| crystal | symmetry | case | method | result |
|---|---|---|---|---|
| Ga4As3Sb | P1, No. 1 | silicon-on-gallium substitution (site 8 of 8), 1 out of 16 | HSE06 hybrid DFT | calculated highest occupied to lowest unoccupied eigenvalue gap 0.000 eV |
| La2W3O12 | C2/c, No. 15 | cadmium-on-lanthanum substitution, 1 out of 4 | DD-r²SCANH | calculated highest occupied to lowest unoccupied eigenvalue gap 3.938 eV; total spin moment ms of the cell 1 Bohr magnetons; max. atomic spin moment ms 0.733 Bohr magnetons |
| Rb2RhF6 | P-3m1, No. 164 | potassium-on-rubidium substitution, 1 out of 6 | HSE12 | calculated highest occupied to lowest unoccupied eigenvalue gap 2.924 eV; total spin moment ms of the cell 3 Bohr magnetons; max. atomic spin moment ms 0.826 Bohr magnetons |
| Ga4N3P | Pm, No. 6 | arsenic-on-nitrogen substitution (site 3 of 3), 1 out of 12 | DFT (PBEsol) | calculated highest occupied to lowest unoccupied eigenvalue gap 0.000 eV |
| CaCu2O4 | Pmna, No. 53 | phosphorus-on-oxygen substitution (site 1 of 2), 1 out of 16 | DFT (PBEsol) | calculated highest occupied to lowest unoccupied eigenvalue gap 0.200 eV |
| Cu2CdSnTe4 | I-42m | Mg substituting for Cu, 1 in 8 | HSE06 hybrid DFT | calculated highest occupied to lowest unoccupied eigenvalue gap 0.000 eV |
| MgZn3Se3Te | P3m1, No. 156 | antimony-on-tellurium substitution, 1 out of 4 | HSE06 hybrid DFT | calculated highest occupied to lowest unoccupied eigenvalue gap 0.000 eV |
| Sc3In2Al3N8 | P3m1, No. 156 | neutral indium vacancy (site 2 of 2), 48 atoms per supercell | DD-r²SCANH | calculated highest occupied to lowest unoccupied eigenvalue gap 1.525 eV; total spin moment ms of the cell 3 Bohr magnetons; max. atomic spin moment ms 0.758 Bohr magnetons |
| BaCuP2O7 | P-1 | Lu substituting for Ba, 1 in 4 | HSE06 hybrid DFT | calculated highest occupied to lowest unoccupied eigenvalue gap 0.177 eV; total spin moment ms of the cell 3 Bohr magnetons; max. atomic spin moment ms 0.776 Bohr magnetons |
| CdZn2O3 | Pm | Al substituting for Zn (site 2 of 4), 1 in 8 | DFT (PBEsol) | calculated highest occupied to lowest unoccupied eigenvalue gap 0.000 eV |
| CuSnSbSe3 | P21/m, No. 11 | neutral antimony on the selenium site (next to 3 Cu), 24 atoms per supercell | DFT (PBEsol) | calculated highest occupied to lowest unoccupied eigenvalue gap 0.000 eV |
| K4HClBr2 | P2/m, No. 10 | oxygen-on-chlorine substitution, 1 out of 4 | HISS | calculated highest occupied to lowest unoccupied eigenvalue gap 3.356 eV; total spin moment ms of the cell 1 Bohr magnetons |
| Ag2CdSnS2Se2 | Fmm2, No. 42 | zinc-on-silver substitution, 12.5% Zn-doped | HSE06 hybrid DFT | calculated highest occupied to lowest unoccupied eigenvalue gap 0.000 eV |
| WMo3S6Te2 | P3m1, No. 156 | iron-on-molybdenum substitution (site 1 of 3), 1 out of 9 | r2SCAN meta-GGA | calculated highest occupied to lowest unoccupied eigenvalue gap 0.000 eV |
| CsRb3Cd2Sn2 | Pm | In substituting for Cd, 25% In | DFT-LDA | calculated highest occupied to lowest unoccupied eigenvalue gap 0.000 eV |
| Hg6SSe5 | P1, No. 1 | iodine-on-selenium substitution (site 5 of 5), 1 out of 10 | DFT (PBEsol) | calculated highest occupied to lowest unoccupied eigenvalue gap 0.000 eV |